Calculations on SrNbNO2 (space group #99) ([100], [001] shear strain component = +3%) with HSE06 yield a calculated band gap of 3.01 eV. Experiment gives unstrained SrNbNO2 (phase not stated) a band gap of 1.8 eV.